Simulation summary

crystal  case  method  remark  r(Mo-O) [Å]  distance from Mo to its nearest bonded Cl neighbour [Å]  maximum Mo–Cl bond length [Å]  bond length between adsorbate Mo and surface Rh [Å]  height above the topmost non-hydrogen atom of the adsorbate-free surface [Å]
bare Rh(111) surface  Mo atom (bonded to O and 4 Cl, and to Rh of the surface) of intact adsorbed MoOCl4, surface coverage 1.01 nm⁻²  r²SCAN+rVV10  at best metastable, as a reacted form is lower  1.67  2.42  2.46  2.68  2.6